DFT results

Ca2InAlSe5 (Cmc21); hybrid DFT (HSE06); calculated smallest direct band-gap energy Eg,dir: 2.20 eV; calculated electronic band gap Eg with SOC included: 2.13 eV
MnTeSe4 (No. 12); r²SCAN+rVV10; log-log slope of magnetic moment versus volume: -0.04; bulk modulus −V(∂P/∂V): 27.1 GPa
Rb2Se2O7 (No. 15); DFT (r2SCAN); Bader partial charge averaged over Rb sites: 0.91 e; Bader partial charge averaged over Se sites: 2.89 e; Bader partial charge averaged over O sites: -1.09 e
GaPd6As (No. 123); hybrid DFT (HSE06); calculated band gap: 0.0 eV